Calculated properties

crystal, space group, method, permittivity at 633 nm (ε1), permittivity at 633 nm (ε2)
Sr2Ag4InBi3, "P-4m2, no. 115", r2SCAN+rVV10, 2.0, 14
Y6CuTe5, "C2/m, no. 12", r2SCAN+rVV10, 3.2, 5.8
Ni2Cu, P-3m1, r²SCAN, -13, 19
In4SnTe3, I4/mcm, r2SCAN+rVV10, -0.87, 49
Y4InC2S, "P-6m2, no. 187", r²SCAN, 3.9, 9.0
Ca3Ag2Zn2Sb4, P-3m1, r2SCAN+rVV10, 24, 6.1
Mo2N (dimolybdenum nitride), "P63/mmc, no. 194", r²SCAN, 8.8, 21
Y2PdPt3Si4, P-4m2, r²SCAN, -3.1, 10
Co2NiZnC, P4/mmm, r²SCAN, -4.8, 19
TiTaC2, "R-3m, no. 166", r²SCAN, 3.3, 7.1
Lu2Ni3B6, "Cmmm, no. 65", r²SCAN, -4.9, 20
La2AlSi2, Pbam, r²SCAN, 2.7, 25